- PdIrLa₂ in #225, (110) surface plane, 10.1 Å film: r2SCAN+SOC calculated band gap 0.00 eV
- CrAgSrSe₃ in #11, Cu dopant on an Ag site (Cu_Ag), 1 in 4: PBEsol total spin magnetic moment of the cell 12 μB, maximum local spin moment 2.912 μB